{"formula": "In0.5Al0.5As0.3125P0.6875/Ge heterojunction, coherently strained to (110)-oriented MgS", "xc": "HSE06+SOC", "VBO (first layer relative to the second layer) [eV]": -1.034, "calculated energy gap of the first layer [eV]": 1.868, "calculated energy gap of the second layer [eV]": 0.713}
{"formula": "Al0.9375Ga0.0625P0.75Sb0.25/GaAs0.875Sb0.125 on GaAs(110)", "xc": "HSE06+SOC", "CBO (second layer relative to the first layer) [eV]": 0.103, "VBO (first layer relative to the second layer) [eV]": -0.567, "calculated energy gap of the first layer [eV]": 1.537, "calculated energy gap of the second layer [eV]": 1.073}
{"formula": "P-1 HfZrO4(001) on Fm-3m Cu(100)", "xc": "r²SCAN+rVV10", "remark": "an idealized interface; this method failed its lab check", "clamped-ion inverse interface capacitance [m²/F]": -0.2, "frozen-ion interfacial contribution to the equivalent oxide thickness [Å]": -0.1}
{"formula": "Tm(0001) [P6_3/mmc]/Nb3Te(111) [Pm-3n] interface", "xc": "r²SCAN+rVV10", "work of separation [J/m^2]": 3.03, "smallest cross-interface atomic separation [Å]": 2.81, "work function difference (film minus the substrate) [eV]": -0.25}